In2H2SeS (P-1), 2 + 2 superlattice by DFT-LDA -> average electron effective mass 0.24 m₀
MgGa2Se4 (P-42m) by TM -> average electron effective mass 0.17 m₀
InGaV2O8 (P-1), 2 + 2 superlattice by BEEF-vdW (remark: doubtful) -> average electron effective mass 3.81 m₀
SiGeO4 (P222_1), 4 + 4 superlattice by HSE -> average electron effective mass 0.76 m₀
2H-CuGaO2 (P63/mmc) by HSE -> average electron effective mass 0.46 m₀
LaScAl2O6 (P4/mmm), 2 + 2 superlattice by r²SCAN -> average electron effective mass 0.95 m₀
Ba2Mg2BiSbH2 (P4mm), 1 + 1 superlattice by r²SCAN -> average electron effective mass 0.34 m₀
MgZnS2 (P3m1), 1 + 1 superlattice by r2SCAN+rVV10 -> average electron effective mass 0.22 m₀
HfZrRu2N4 (P2/m) by r²SCAN -> average electron effective mass 0.21 m₀
Ca2Sn4Se3S3 (P2/c), 2 + 2 superlattice by r²SCAN -> average electron effective mass 0.21 m₀
LuScH2Br4 (P-6m2), 1 + 1 superlattice by TASK -> average electron effective mass 5.11 m₀
YBiO3 (P3m1), 1 + 1 superlattice by r²SCAN -> average electron effective mass 0.55 m₀
CsSbTe2 (R3m) by HSE -> average electron effective mass 0.16 m₀
LiBaCaCuO4 (Pmmm), 1 + 1 superlattice by GGA-PBEsol (remark: doubtful) -> average electron effective mass 1.68 m₀
LaLuO3 (P2/m), 1 + 1 superlattice by r²SCAN -> average electron effective mass 0.60 m₀
BaMgSbH (P4/nmm) by HSE -> average electron effective mass 0.42 m₀
Sc2SeSF2 (P4mm), 1 + 1 superlattice by HSE -> average electron effective mass 0.44 m₀
Bi2TaVO8 (I-4m2), 1 + 1 superlattice by GGA-PBEsol (remark: doubtful) -> average electron effective mass 2.08 m₀
RbScSeS (Pm), 1 + 1 superlattice by r²SCAN -> average electron effective mass 0.78 m₀
Ag2AlGaO4 (P-3m1), 3 + 3 superlattice by vdW-DF2 -> average electron effective mass 0.59 m₀
Li3AgH4S4 (P2) by r²SCAN -> average electron effective mass 0.46 m₀
NaTaO3 (R3c) by GGA-PBEsol (remark: doubtful) -> average electron effective mass 0.51 m₀
Zn2SeS (P-4m2), 3 + 3 superlattice by r2SCAN+D3(BJ) -> average electron effective mass 0.16 m₀
Sn2SeS (P-1), 4 + 4 superlattice by rev-vdW-DF2 -> average electron effective mass 0.22 m₀
K6OSeS (P3m1), 1 + 1 superlattice by r²SCAN -> average electron effective mass 0.36 m₀
MgAlGaSe4 (P2), 2 + 2 superlattice by SCAN -> average electron effective mass 0.21 m₀
In2SeS (Pmn21), 2 + 2 superlattice by GGA-PBEsol (remark: doubtful: it relaxed to a cell whose proportions differ from the given one's by over 8%) -> average electron effective mass 0.18 m₀
In2GaAlSb4 (Cm) by LAK -> average electron effective mass 0.05 m₀